Simulation summary

DFT (r2SCAN) gives tetragonal IrMn2 (P4/mmm) a V/N of 14 Å3/atom.
r2SCAN+U gives orthorhombic RhNiZnO4 (Imma) a V/N of 11 Å3/atom.
r2SCAN+U+rVV10 predicts that orthorhombic TiO4S (Pnma) has a V/N of 12 Å3/atom.
DFT (r2SCAN) predicts that triclinic NbZrBaSe5 (P1) has a V/N of 29 Å3/atom.